Simulation summary

Calculations on MnAlSi (I4/mmm, no. 139) with PBEsol+DMFT yield a largest persistent d-electron local moment in the paramagnet of 0.307 Bohr magnetons, a largest instantaneous d-shell moment m_inst of 1.786 Bohr magnetons and a ratio of the quasiparticle effective mass to the band mass of 1.268.
Calculations on CuNiO2 (Pmmm) with PBEsol+DMFT yield a largest persistent d-electron local moment in the paramagnet of 1.874 Bohr magnetons and a largest instantaneous d-shell moment m_inst of 1.905 Bohr magnetons.
Calculations on CoB (Cmcm) with PBEsol+DMFT yield a largest persistent d-electron local moment in the paramagnet of 0.106 Bohr magnetons, a largest instantaneous d-shell moment m_inst of 1.411 Bohr magnetons and a ratio of the quasiparticle effective mass to the band mass of 1.311.
Calculations on Ta₄W₂Mo₃ (P-3m1, no. 164) with PBEsol+DMFT yield a largest persistent d-electron local moment in the paramagnet of 0.063 Bohr magnetons, a largest instantaneous d-shell moment m_inst of 1.739 Bohr magnetons and a ratio of the quasiparticle effective mass to the band mass of 1.032.
With PBEsol+DMFT, we obtain for HfRu2B2 (I4/mmm) (at 12 GPa) a largest persistent d-electron local moment in the paramagnet of 0.089 Bohr magnetons, a largest instantaneous d-shell moment m_inst of 1.512 Bohr magnetons and a ratio of the quasiparticle effective mass to the band mass of 1.103.
Calculations on Ti₃Mn₂Fe (P4/mmm, no. 123) with PBEsol+DMFT yield a largest persistent d-electron local moment in the paramagnet of 0.425 Bohr magnetons, a largest instantaneous d-shell moment m_inst of 1.939 Bohr magnetons and a ratio of the quasiparticle effective mass to the band mass of 1.381.
With PBEsol+DMFT, we obtain for MgLaNi2Bi2 (P-3m1) a largest persistent d-electron local moment in the paramagnet of 0.067 Bohr magnetons, a largest instantaneous d-shell moment m_inst of 0.898 Bohr magnetons and a ratio of the quasiparticle effective mass to the band mass of 1.221.
Calculations on HfNbCSb (P63mc) with PBEsol+DMFT yield a largest persistent d-electron local moment in the paramagnet of 0.086 Bohr magnetons, a largest instantaneous d-shell moment m_inst of 1.702 Bohr magnetons and a ratio of the quasiparticle effective mass to the band mass of 1.042.
With PBEsol+DMFT, we obtain for Li₂RhO₂F (P-3m1, no. 164) a largest persistent d-electron local moment in the paramagnet of 0.026 Bohr magnetons and a largest instantaneous d-shell moment m_inst of 0.981 Bohr magnetons.
With PBEsol+DMFT, we obtain for VWSe2Te2 (P-6m2) a largest persistent d-electron local moment in the paramagnet of 0.783 Bohr magnetons, a largest instantaneous d-shell moment m_inst of 2.014 Bohr magnetons and a ratio of the quasiparticle effective mass to the band mass of 1.686.
Calculations on cobalt arsenide sulfide (P2₁3, no. 198) with PBEsol+DMFT yield a largest persistent d-electron local moment in the paramagnet of 0.053 Bohr magnetons and a largest instantaneous d-shell moment m_inst of 1.327 Bohr magnetons.
With PBEsol+DMFT, we obtain for ordered Nb₀.₅Ta₀.₅C (R-3m, no. 166) a largest persistent d-electron local moment in the paramagnet of 0.024 Bohr magnetons, a largest instantaneous d-shell moment m_inst of 1.656 Bohr magnetons and a ratio of the quasiparticle effective mass to the band mass of 1.036.
Calculations on WMo2S5Te (Cm) with PBEsol+DMFT yield a largest persistent d-electron local moment in the paramagnet of 0.000 Bohr magnetons and a largest instantaneous d-shell moment m_inst of 1.738 Bohr magnetons.
With PBEsol+DMFT, we obtain for TaHfVN₃ (P-6, no. 174) a largest persistent d-electron local moment in the paramagnet of 0.182 Bohr magnetons, a largest instantaneous d-shell moment m_inst of 1.715 Bohr magnetons and a ratio of the quasiparticle effective mass to the band mass of 1.185.
Calculations on B2 ruthenium monoaluminide (-4.5% uniaxial strain along [111], other dimensions held) with PBEsol+DMFT yield a largest persistent d-electron local moment in the paramagnet of 0.119 Bohr magnetons, a largest instantaneous d-shell moment m_inst of 1.386 Bohr magnetons and a ratio of the quasiparticle effective mass to the band mass of 1.188.
With PBEsol+DMFT, we obtain for titanium orthosilicate (I4₁/a, no. 88) (on the lattice of ZrSiO4) a largest persistent d-electron local moment in the paramagnet of 0.026 Bohr magnetons and a largest instantaneous d-shell moment m_inst of 1.143 Bohr magnetons.
With PBEsol+DMFT, we obtain for MgMn₂O₃ (Immm, no. 71) (remark: not the ground state) a largest persistent d-electron local moment in the paramagnet of 4.842 Bohr magnetons and a largest instantaneous d-shell moment m_inst of 4.858 Bohr magnetons.
With PBEsol+DMFT, we obtain for ordered LaCr₂Si₁.₅Ge₀.₅C (I4mm, no. 107) a largest persistent d-electron local moment in the paramagnet of 0.951 Bohr magnetons, a largest instantaneous d-shell moment m_inst of 2.135 Bohr magnetons and a ratio of the quasiparticle effective mass to the band mass of 1.984.
Calculations on Co₂Ni₂GePb (P4mm, no. 99) with PBEsol+DMFT yield a largest persistent d-electron local moment in the paramagnet of 0.641 Bohr magnetons, a largest instantaneous d-shell moment m_inst of 1.498 Bohr magnetons and a ratio of the quasiparticle effective mass to the band mass of 1.796.
Calculations on AgPdO₂ (Pmmm, no. 47) with PBEsol+DMFT yield a largest persistent d-electron local moment in the paramagnet of 0.035 Bohr magnetons, a largest instantaneous d-shell moment m_inst of 0.869 Bohr magnetons and a ratio of the quasiparticle effective mass to the band mass of 1.017.
Calculations on V₃C₄ (Immm, no. 71) with PBEsol+DMFT yield a largest persistent d-electron local moment in the paramagnet of 0.271 Bohr magnetons, a largest instantaneous d-shell moment m_inst of 1.804 Bohr magnetons and a ratio of the quasiparticle effective mass to the band mass of 1.314.
With PBEsol+DMFT, we obtain for Zr2FePd (P4/mmm) a largest persistent d-electron local moment in the paramagnet of 0.816 Bohr magnetons, a largest instantaneous d-shell moment m_inst of 1.888 Bohr magnetons and a ratio of the quasiparticle effective mass to the band mass of 1.774.
Calculations on YNi₂Al₃ (P6/mmm, no. 191) with PBEsol+DMFT yield a largest persistent d-electron local moment in the paramagnet of 0.047 Bohr magnetons, a largest instantaneous d-shell moment m_inst of 0.971 Bohr magnetons and a ratio of the quasiparticle effective mass to the band mass of 1.136.
With PBEsol+DMFT, we obtain for nickel disilicide (I4/mcm, no. 140) a largest persistent d-electron local moment in the paramagnet of 0.041 Bohr magnetons, a largest instantaneous d-shell moment m_inst of 0.976 Bohr magnetons and a ratio of the quasiparticle effective mass to the band mass of 1.069.
Calculations on Ag2TiCrS4 (P2/m) (on the lattice of Na2TiCrS4) with PBEsol+DMFT yield a largest persistent d-electron local moment in the paramagnet of 3.466 Bohr magnetons and a largest instantaneous d-shell moment m_inst of 3.648 Bohr magnetons.
With PBEsol+DMFT, we obtain for CaRu₂GeP (Fmm2, no. 42) a largest persistent d-electron local moment in the paramagnet of 0.080 Bohr magnetons, a largest instantaneous d-shell moment m_inst of 1.419 Bohr magnetons and a ratio of the quasiparticle effective mass to the band mass of 1.105.
Calculations on PdO2 (R-3m) (on the lattice of NiO2) with PBEsol+DMFT yield a largest persistent d-electron local moment in the paramagnet of 0.000 Bohr magnetons and a largest instantaneous d-shell moment m_inst of 1.093 Bohr magnetons.
Calculations on D022 VPt₃ (+0.75% uniaxial strain along [110]) with PBEsol+DMFT yield a largest persistent d-electron local moment in the paramagnet of 0.668 Bohr magnetons, a largest instantaneous d-shell moment m_inst of 1.980 Bohr magnetons and a ratio of the quasiparticle effective mass to the band mass of 1.399.
With PBEsol+DMFT, we obtain for ordered LaRuGe₀.₅Si₀.₅ (P4mm, no. 99) (at 4 GPa) a largest persistent d-electron local moment in the paramagnet of 0.033 Bohr magnetons, a largest instantaneous d-shell moment m_inst of 1.458 Bohr magnetons and a ratio of the quasiparticle effective mass to the band mass of 1.048.
Calculations on MnCrAl (P4/nmm, no. 129) with PBEsol+DMFT yield a largest persistent d-electron local moment in the paramagnet of 0.459 Bohr magnetons, a largest instantaneous d-shell moment m_inst of 2.061 Bohr magnetons and a ratio of the quasiparticle effective mass to the band mass of 1.447.
With PBEsol+DMFT, we obtain for Zr₇Mo (P4/mmm, no. 123) (on the lattice of Ta7Mo) a largest persistent d-electron local moment in the paramagnet of 0.149 Bohr magnetons, a largest instantaneous d-shell moment m_inst of 1.748 Bohr magnetons and a ratio of the quasiparticle effective mass to the band mass of 1.019.
Calculations on Rh₂In₂Sn (P-3m1, no. 164) with PBEsol+DMFT yield a largest persistent d-electron local moment in the paramagnet of 0.045 Bohr magnetons, a largest instantaneous d-shell moment m_inst of 1.133 Bohr magnetons and a ratio of the quasiparticle effective mass to the band mass of 1.077.